Calculated properties

K2Tl3InCl6 (C2) by DFT-HSE06 (remark: doubtful) -> average electron effective mass 0.54 m0
InCu<sub>2</sub>PSe<sub>4</sub> (I-42m, no. 121) by PET-MAD-S 1.6+D3(BJ) (machine-learned potential) (remark: without LO-TO splitting) -> highest-frequency Γ mode without LO–TO splitting 237 cm^-1
Ag<sub>4</sub>Sn<sub>2</sub>Se<sub>3</sub>STe<sub>2</sub> (P1, no. 1) by DFT-HSE06 -> ΔH<sub>f</sub> -0.28 eV atom⁻¹
ZnSn<sub>2</sub>C<sub>3</sub>N<sub>6</sub> (C2/m, no. 12), at 16 GPa by DFT-r2SCAN (remark: without LO-TO splitting) -> highest-frequency Γ mode without LO–TO splitting 2072 cm^-1
Zr2N2O (I4/mmm), +1.6% biaxial strain in the (001) plane by SevenNet-l3i5 (machine-learned potential) -> E<sub>strained</sub> − E<sub>unstrained</sub> 4.506 meV per atom, mean in-plane stress (negative in compression) 2.467 GPa
Cs<sub>3</sub>RbAu<sub>2</sub>P<sub>2</sub> (Pm, no. 6) by rev-vdW-DF2 -> volume 34.4 Å³ per atom
PdWP<sub>2</sub> (P6<sub>3</sub>/mmc, no. 194), on the lattice of NiWP2 by DFT-r2SCAN -> mean NN distance 2.376 angstrom, Pd-site bond length averaged over the 6 nearest neighbours 2.374 angstrom
BaLaZn2Ga2 (P-3m1) by HSE03 -> volume 26.2 Å³ per atom
LiSnAs (R-3m, no. 166) by DFT-r2SCAN -> unit-cell edge length a 4.213 angstrom, lattice constant c 26.06 angstrom, volumetric mass density 4.988 g/cm³, mean NN distance 2.680 angstrom
Ca2AgAl7 (P-4m2) by WC -> D(E) averaged from about 0.2 eV below to about 0.2 eV above E<sub>F</sub> 0.206 states/eV per atom
CdZn2HgSeTe3 (Cm), +1% biaxial strain in the (001) plane by DFT-PBEsol -> frequency of the lowest Γ-point optical mode (negative values denote imaginary frequencies) 25.71 cm^-1
Sr<sub>2</sub>AsCl (R-3m, no. 166), +3% biaxial strain in the (0001) plane by vdW-DF2 -> E<sub>strained</sub> − E<sub>unstrained</sub> 10.29 meV per atom, mean in-plane stress (negative in compression) 1.688 GPa
TaMo4 (I4/mmm) by DFT-HSE06 -> computed E<sub>gap</sub> 0.00 eV
In5Sb3Se3 (Pmm2) by DFT-r2SCAN -> unit-cell edge length a 4.450 angstrom, b-axis lattice constant 13.28 angstrom, lattice constant c 6.381 angstrom, volumetric mass density 5.178 g/cm³, mean NN distance 2.665 angstrom
Zn<sub>3</sub>GaAlO<sub>6</sub> (R3m, no. 160) by BEEF-vdW -> volume 11.4 Å³ per atom
PdPt<sub>7</sub>In<sub>4</sub> (P-1, no. 2) by DFT-r2SCAN -> ΔH<sub>f</sub> -0.50 eV atom⁻¹
La2RuZn3 (R-3m) by DFT-r2SCAN -> ΔH<sub>f</sub> -0.29 eV atom⁻¹
NbNiGe (F-43m, no. 216) by DFT-r2SCAN -> D(E) averaged from about 0.2 eV below to about 0.2 eV above E<sub>F</sub> 0.904 states/eV per atom, average electron speed at the Fermi level 3.094 10⁵ m/s, ħω_p (directional average) 4.141 eV, orientation-averaged ρλ product 9.729 10⁻¹⁶ Ω m²
Ni<sub>3</sub>Al<sub>2</sub>Bi (P-6m2, no. 187) by DFT-HSE06 -> D(E) averaged from about 0.2 eV below to about 0.2 eV above E<sub>F</sub> 0.258 states/eV per atom, Hill-averaged shear modulus G<sub>H</sub> 52.40 GPa, E<sub>VRH</sub> 138.5 GPa, C<sub>11</sub> 202.4 GPa, C<sub>12</sub> 101.2 GPa, C<sub>13</sub> 72.61 GPa
RaIn<sub>2</sub>Br<sub>6</sub> (R3, no. 146) by rVV10 -> frequency of the lowest Γ-point optical mode (negative values denote imaginary frequencies) 25.35 cm^-1
TiRu<sub>3</sub>C<sub>2</sub>N<sub>2</sub> (I4/mmm, no. 139) by DFT-HSE06 -> computed E<sub>gap</sub> 0.00 eV
K2NiF4-type Ba<sub>2</sub>SnO<sub>4</sub>, -1% uniaxial strain along [001] by PET-OMAD-S (machine-learned potential) -> E<sub>strained</sub> − E<sub>unstrained</sub> 0.848 meV per atom, uniaxial stress (tension positive) -1.639 GPa
Hf<sub>2</sub>MnAu (P4/mmm, no. 123), on the lattice of Hf2MoAu by DFT-HSE06 -> computed E<sub>gap</sub> 0.00 eV
Al<sub>2</sub>Ga<sub>2</sub>GeO<sub>8</sub> (C2/m, no. 12) by DFT-PBEsol -> orientationally averaged electronic relative permittivity ε<sub>r</sub>,∞ 3.587, direction-averaged n(0) 1.894
LiCuGa<sub>2</sub>Se<sub>2</sub>S<sub>2</sub> (C2, no. 5), +1.2% biaxial strain in the (010) plane by DFT-HSE06 -> volume 21.2 Å³ per atom
tetragonal KNbO<sub>3</sub>, +1% uniaxial strain along [001] by DFT-PBEsol -> frequency of the lowest Γ-point optical mode (negative values denote imaginary frequencies) -84.88 cm^-1, orientationally averaged electronic relative permittivity ε<sub>r</sub>,∞ 5.629, direction-averaged n(0) 2.373, Δn (n<sub>e</sub> − n<sub>o</sub>) -0.257 [experiment: unstrained KNbO3 (Amm2): electronic permittivity 4.5 (single crystal, at 1060 nm, square of refractive index at 1.06 um), refractive index 2.21 (single crystal); unstrained KNbO3 (orthorhombic, Amm2): size of the birefringence 0.1789 (single crystal, at 532 nm)]
FeCo<sub>4</sub>Pd (P3m1, no. 156) by EAM (force field) -> C<sub>44</sub> 51.20 GPa, Poisson's ratio (Voigt–Reuss–Hill average) 0.358, polycrystalline longitudinal sound velocity 5.085 km/s, transverse sound velocity v<sub>t</sub> of the polycrystalline aggregate 2.391 km/s, elastic-constant Debye temperature T<sub>D</sub> 350.7 K
InAl2PAs2 (Imm2), at 4 GPa by DFT-PBEsol -> unit-cell edge length a 3.997 angstrom, b-axis lattice constant 11.93 angstrom, lattice constant c 5.639 angstrom, volumetric mass density 4.317 g/cm³, mean NN distance 2.383 angstrom, minimum first-shell distance around In 2.500 angstrom
CoNiSn2 (P-3m1) by DFT-PBEsol -> ΔH<sub>f</sub> -0.19 eV atom⁻¹
Cs<sub>2</sub>AgCl<sub>7</sub> (I4/mmm, no. 139) by BEEF-vdW -> frequency of the lowest Γ-point optical mode (negative values denote imaginary frequencies) 30.58 cm^-1
Ga2GeSe (I-42d), at 6 GPa by DFT-HSE06 -> volume strain ε<sub>V</sub> -8.146 %
LiCNS (R3m, no. 160) by rev-vdW-DF2 -> hole effective mass (harmonic mean over directions) 1.336 m0, Hill-averaged shear modulus G<sub>H</sub> 4.80 GPa, E<sub>VRH</sub> 13.17 GPa, C<sub>11</sub> 18.22 GPa, C<sub>12</sub> 12.12 GPa